Calculated properties

Formula	Space group	Method	Reflectivity (450 nm) [%]	Reflectivity (550 nm) [%]	Reflectivity (633 nm) [%]	Reflectivity (650 nm) [%]
Ti₃Rh₄Zn	P4/mmm	r2SCAN meta-GGA	51	47	47	46
ZrPS	Immm	r2SCAN meta-GGA	43	39	35	34
Sr₂SbAs₂	P4/mbm	r2SCAN+rVV10	47	49	44	44
TaIr₃Ga₂	P4/mmm	r2SCAN meta-GGA	45	55	51	50
Sc₂Rh₅ZnGe₂	P4/mbm	r2SCAN meta-GGA	47	54	58	59
Mo2CoB2	Immm	r2SCAN meta-GGA	53	56	58	58
BiGeTe3	C2/m	r2SCAN+rVV10	65	67	66	65
Li₃NdSb₂	P3̄m1	r2SCAN meta-GGA	41	39	42	42